First-principles data

Formula & System & Method & Remark & Result \\
\hline
SiH$_4$ bound to hydroxylated monoclinic HfO$_2$(-111), areal OH densities: terminal 2.3/nm², bridging 2.3/nm² & molecular adsorbate, areal density 0.76 nm⁻² & r²SCAN+rVV10 & - & slab deformation energy 0.75 eV; deformation energy of the adsorbate 2.01 eV; interaction energy of adsorbate and substrate frozen in their adsorbed geometries -3.33 eV; ΔE$_c$,nl on adsorption (nonlocal dispersion term) -0.26 eV; ΔZPE of adsorption 0.11 eV; highest harmonic vibrational frequency of the adsorbate 2256 cm^-1 \\
AlMe3 adsorbed on bare θ-TaN(0001), ending in Ta & molecular adsorbate, areal density 1.12 nm⁻² & r²SCAN+rVV10 & the surface is metastable, as it has a lower form; at best metastable, as a reacted form is lower in r2SCAN+rVV10 & slab deformation energy 0.19 eV; deformation energy of the adsorbate 0.59 eV; interaction energy of adsorbate and substrate frozen in their adsorbed geometries -3.37 eV; ΔE$_c$,nl on adsorption (nonlocal dispersion term) -0.57 eV \\
InMe3 adsorbed on a free monolayer of MoS2 & molecular adsorbate, areal density 0.72 nm⁻² & r²SCAN+rVV10 & - & slab deformation energy 0.00 eV; deformation energy of the adsorbate 0.04 eV; interaction energy of adsorbate and substrate frozen in their adsorbed geometries -0.60 eV; ΔE$_c$,nl on adsorption (nonlocal dispersion term) -0.36 eV \\
acetylacetone (enol) adsorbed on W(110), with half a layer of O in threefold hollows (2×1) & molecular adsorbate, areal density 0.88 nm⁻² & r²SCAN+rVV10 & - & slab deformation energy 0.63 eV; deformation energy of the adsorbate 5.61 eV; interaction energy of adsorbate and substrate frozen in their adsorbed geometries -7.45 eV; ΔE$_c$,nl on adsorption (nonlocal dispersion term) -0.73 eV \\
GaEt3 adsorbed on bare Si0.5Ge0.5(100), with buckled dimers (p(2×2)) & coverage 0.82 per nm², intact & r²SCAN+rVV10 & one random arrangement of the alloy; at best metastable, as a reacted form is lower in r2SCAN+rVV10 & slab deformation energy 0.14 eV; deformation energy of the adsorbate 0.52 eV; interaction energy of adsorbate and substrate frozen in their adsorbed geometries -1.91 eV; ΔE$_c$,nl on adsorption (nonlocal dispersion term) -0.51 eV \\
CF$_3$COOH on α-cristobalite SiO$_2$(101) with 4.9 single silanols per nm² & molecular adsorbate, areal density 0.61 nm⁻² & r²SCAN+rVV10 & - & slab deformation energy 0.25 eV; deformation energy of the adsorbate 0.13 eV; interaction energy of adsorbate and substrate frozen in their adsorbed geometries -1.30 eV; ΔE$_c$,nl on adsorption (nonlocal dispersion term) -0.23 eV \\
SiCl$_4$ adsorbed on bare Si(111), with adatoms and rest atoms (2×2) & molecular adsorbate, areal density 0.65 nm⁻² & r²SCAN+rVV10 & at best metastable, as a reacted form is lower in r2SCAN+rVV10 & slab deformation energy 0.00 eV; deformation energy of the adsorbate 0.00 eV; interaction energy of adsorbate and substrate frozen in their adsorbed geometries -0.48 eV; ΔE$_c$,nl on adsorption (nonlocal dispersion term) -0.31 eV; ΔZPE of adsorption 0.01 eV; highest harmonic vibrational frequency of the adsorbate 614 cm^-1 \\
AlMe2Cl adsorbed on GaN(0001), with NH2 on three in four of the top Ga atoms and NH3 on the rest & coverage 0.95 per nm², intact & r²SCAN+rVV10 & the slab has an unscreened polarization field & slab deformation energy 0.54 eV; deformation energy of the adsorbate 0.68 eV; interaction energy of adsorbate and substrate frozen in their adsorbed geometries -2.62 eV; ΔE$_c$,nl on adsorption (nonlocal dispersion term) -0.36 eV \\
Ti(NMe2)4 adsorbed on bare bixbyite Y2O3(111) & molecular adsorbate, areal density 0.52 nm⁻² & r²SCAN+rVV10 & - & slab deformation energy 0.99 eV; deformation energy of the adsorbate 2.89 eV; interaction energy of adsorbate and substrate frozen in their adsorbed geometries -6.61 eV; ΔE$_c$,nl on adsorption (nonlocal dispersion term) -0.95 eV \\
TiCl$_4$ on the fully Si–OH terminated 4H-SiC(0001) surface & molecular adsorbate, areal density 1.02 nm⁻² & r²SCAN+rVV10 & an idealized termination & slab deformation energy 0.00 eV; deformation energy of the adsorbate 0.00 eV; interaction energy of adsorbate and substrate frozen in their adsorbed geometries -0.40 eV; ΔE$_c$,nl on adsorption (nonlocal dispersion term) -0.30 eV; ΔZPE of adsorption 0.01 eV; highest harmonic vibrational frequency of the adsorbate 503 cm^-1 \\
SiH$_2$Cl$_2$ on amorphous Si$_3$N$_4$ (4.3 NH$_2$ and 4.3 NH per nm²) & molecular adsorbate, areal density 0.86 nm⁻² & r²SCAN+rVV10 & one small patch, and a learned potential made the glass; the surface is metastable, as it has a lower form & slab deformation energy 0.24 eV; deformation energy of the adsorbate 0.94 eV; interaction energy of adsorbate and substrate frozen in their adsorbed geometries -2.08 eV; ΔE$_c$,nl on adsorption (nonlocal dispersion term) -0.34 eV; ΔZPE of adsorption 0.04 eV; highest harmonic vibrational frequency of the adsorbate 2298 cm^-1 \\
AlMe2(OiPr) adsorbed on amorphous Al2O3 with 7.2 OH per nm² & molecular adsorbate, areal density 0.90 nm⁻² & r²SCAN+rVV10 & one small patch, and a learned potential made the glass; the surface is metastable, as it has a lower form; a bond of the surface opens & slab deformation energy 1.63 eV; deformation energy of the adsorbate 1.15 eV; interaction energy of adsorbate and substrate frozen in their adsorbed geometries -5.35 eV; ΔE$_c$,nl on adsorption (nonlocal dispersion term) -0.54 eV \\